Calculated properties

PBEsol on HSE06 geometries run on zinc-blende gallium arsenide in F-43m, Ga vacancy, charge -1, spin 1, about C3v symmetry, nucleus: As with 3 Ga at 2.44 to 2.46 Å, with the most spin, mean of 3 alike (remark: probably depends on the cell's size; rough, as it's sensitive to the k-mesh) finished: eQV_zz/h at the ⁷⁵As nucleus = 19.5 MHz